formula  space group  method  result
KBaInI4  No. 24  G₀W₀@r2SCAN (with r2SCAN's spin-orbit coupling added)  theoretical lowest direct G₀W₀ quasiparticle gap including SOC 4.70 eV; theoretical E_g,dir − E_g (G0W0+SOC) 0.32 eV
BaCa2Bi2  P-3m1  HSE06 with spin-orbit coupling  HSE06 lowest direct band gap minus fundamental band gap, both including spin–orbit coupling 0.14 eV